formula	symmetry	case	method	result	expt.
Pd13 Ti3	P-6m2, no. 187	-	SOGGA	density of states within about 0.4 eV of the Fermi level 0.791 states/eV per atom	-
Co2PtNi2Al5	P4mm	P4mm order with 9% unlike pairs	mBEEF	density of states within about 0.4 eV of the Fermi level 0.441 states/eV per atom	-
CrN (chromium nitride)	I4/mmm, no. 139	-	optB86b-vdW	density of states within about 0.4 eV of the Fermi level 0.782 states/eV per atom; largest spin moment on one atom 2.318 μB	CrN (phase not stated): ordered moment 2.36 μB (for Cr, 4.2 K, low-temperature distorted phase, neutron diffraction)
Co5NiSe8	F-43m	on the lattice of Co5NiS8	GGA-PBEsol	density of states within about 0.4 eV of the Fermi level 0.405 states/eV per atom	-
GeSeS	P4/mbm	-	r²SCAN	density of states within about 0.4 eV of the Fermi level 0.082 states/eV per atom	-
Ta6VFe	Cmmm	-	r²SCAN	density of states within about 0.4 eV of the Fermi level 0.996 states/eV per atom; spin polarisation near the Fermi level -5.48 %; largest spin moment on one atom 1.431 μB; energy relative to the I4/mmm order -23.79 meV/atom	-
Pt5 V3	P2/m, no. 10	on the lattice of Mn3Pt5	r²SCAN	density of states within about 0.4 eV of the Fermi level 1.161 states/eV per atom	-
Mg1 Mn7 S4 Se4	P3m1, no. 156	on the lattice of MgZn7S4Se4	GGA-PBEsol	density of states within about 0.4 eV of the Fermi level 0.604 states/eV per atom; spin polarisation near the Fermi level -45.14 %; largest spin moment on one atom 3.948 μB	-